DFT results

| formula | space group | method | excess of the smallest direct bandgap over the fundamental bandgap at the DD-r2SCANH level [eV] |
|---|---|---|---|
| InSbSe | Pm | DD-r²SCANH with spin-orbit coupling | 0.31 |
| MgGe₂F₆ | Pmn2₁ | DD-r²SCANH with spin-orbit coupling | 0.02 |
| zinc-blende magnesium sulfide | - | DD-r²SCANH | 0.00 |
| wurtzstannite copper cadmium germanium sulfide | - | DD-r²SCANH with spin-orbit coupling | 0.00 |